According to B2GP-PLYP-D3(BJ)//ωB97X-D3(BJ), gaseous SnI3 (name: tin triiodide) (remark: not checked against measurements) has an ionization energy without geometry relaxation of 8.14 eV, an adiabatic ionization energy (AIE) of 7.64 eV and an adiabatic electron affinity (EA_a) of 3.87 eV.
According to r²SCAN+rVV10, a single Cs atom on free-standing graphene with an O-doped divacancy (4 rim C atoms replaced by O) (at its landing site) (remark: the spin state depends on the k-mesh) has a m_Hirshfeld(Cs) of 0.00 μB and a net spin moment of 0 μB.